Calculated properties

DFT (LDA) run on Mo1 S6 W2, Bi-for-W substitution (site 1 of 2) in a sheet, 16.7% Bi doping (remark: doubtful: the moment doesn't fit the electron count, so bands are partly filled on this k-mesh) finished: net spin moment of the cell = 0.746 μB, largest spin moment on one atom = 0.129 μB
rSCAN run on GaAlN2 [R-3m], (11-20) surface, 8.8 Å film finished: ionization energy = 4.92 eV
rVV10 run on SnBiSbTe4 [C2/m], neutral Sn vacancy, 42-atom cell finished: mean outward shift of the defect site's first shell of neighbours = -0.088 Å, largest shift of a host atom = 0.166 Å
EAM (force field) run on Co2 Cu1 Ni1 [Pmm2] finished: shear modulus (Hill average) = 67.06 GPa, Young's modulus (Hill average) = 177.2 GPa, Poisson's ratio (Hill average) = 0.321
HSE06@PBE run on CuPt-ordered GaAlAs2 [R3m] finished: theoretical band gap = 1.65 eV
DFT-PBE run on bismuth, (11-20)-oriented slab, roughly 12 Å in thickness, outermost Bi sites occupied by In finished: work function = 3.78 eV
GFN1-xTB (tight binding) run on Sn2SiGe [Imm2] finished: bulk modulus = 65 GPa
SevenNet-0 (machine-learned potential) run on C2 Ge1 Si3 [C2] finished: formation energy = 0.14 eV per atom
DFT-PBE run on Bi1 K2 Rb1 [Fm-3m] (remark: doubtful: the cell and its end members may not have kept one structure) finished: energy of mixing from Rb3Bi and K3Bi in the Fm-3m structure = -16.72 meV/atom
DFT (r2SCAN) run on As1 Cr1 P1 [C2/m], (100) surface plane, t_film = 7.3 Å (remark: doubtful: it includes the strain energy of another functional's geometry) finished: surface energy = 1.32 J/m²
DFT-PBEsol run on Li2ZrWO6 [R3], V substituting for W, 1 in 4 finished: substitution energy = 2.30 eV
SCAN run on Ga1 Mg1 O4 Sc1 [R3m], Pb-for-Ga substitution, 1/4 substitution finished: net spin moment of the cell = 0.912 μB, largest spin moment on one atom = 0.190 μB